DFT results

| Formula | Space group | Case | Theory | Remark | Result |
|---|---|---|---|---|---|
| InGaZnO₄ quenched into the amorphous state at 270 K ps⁻¹ | - | O atom (bonded to 1 In, 1 Ga and 2 Zn; 2.92 Å from the defect) at an O vacancy (charge 0; the missing O was bonded to 2 Ga and 1 Zn; nearest metals Zn at 1.6 Å, Ga at 1.8 Å, Ga at 1.8 Å, Zn at 3.2 Å and In at 3.4 Å) | r²SCAN | not checked against measurements; a learned potential made the glass; with the core hole its sign may differ | initial-state O 1s binding-energy shift (relative to its element's mean in the defect-free film) 0.37 eV; initial-state O 1s binding-energy shift (relative to the same atom without the defect) 0.11 eV |
| α-quartz silica | - | Hᵢ-F_O, charge +1, spin 1/2, about C1 symmetry, nucleus: O with 2 Si at 1.59 to 1.64 Å, 2.34 Å from the atom with the most spin | HSE06 | this charge is never the stable one | principal ¹⁷O hyperfine value (smallest in size) -0.83 MHz; principal ¹⁷O hyperfine value (middle in size) -1.02 MHz; principal ¹⁷O hyperfine value (largest in size) -31.4 MHz; core-polarization part of the isotropic ¹⁷O hyperfine coupling 8.04 MHz |
| monoclinic hafnium oxide | P2₁/c, monoclinic | Cuᵢ-Si_Hf, charge +1, C1 symmetry, atom: the defect's Si, with 5 O and 1 Cu as neighbours | r²SCAN | the structure may be metastable in r2SCAN | on-site force constant (stiffest axis, with all other atoms held) 35.6 eV/Å²; on-site force constant (middle axis, with all other atoms held) 26.3 eV/Å²; on-site force constant (softest axis, with all other atoms held) 14.3 eV/Å² |
| bare Ru(0001) surface | - | reaction RuO4 → RuO4* (between the inhibitors) at a full inhibitor layer of hexafluoroacetylacetone (enol) (bound by Hhfac → C5HO2F6* + ½ H2; 2.5 per nm²), lateral cell area: 1.57 nm² | r²SCAN+rVV10 | not checked against measurements; the top may be a constrained point on the way into the layer | transition-state energy (relative to the separated reactants) 0.19 eV; activation barrier (from the adsorbed state) 0.58 eV |